First-principles data

Compound; Symmetry; Functional; Result; expt.
tetragonal MoNi₆Al; #123; PET-OMat-S (machine-learned potential); "Voigt–Reuss–Hill shear modulus 94.30 GPa; modulus of elasticity (Hill average) 244.2 GPa; second-order elastic constant C11 284.2 GPa; second-order elastic constant C12 153.2 GPa; second-order elastic constant C13 158.5 GPa; second-order elastic constant C33 279.2 GPa"; -
cubic IrPtCuAl; #216; r2SCAN meta-GGA; "EPC constant λ 0.150; 300 K electron mean free path 24.42 nm"; -
MgIr2Ga; Fm-3m; HSE06 hybrid DFT; enthalpy of formation -0.61 eV/atom; -
α-V₂O₅; -; r2SCAN+D3(BJ); enthalpy of formation -2.45 eV/atom; formation enthalpy = -1600 kJ/mol (298 K)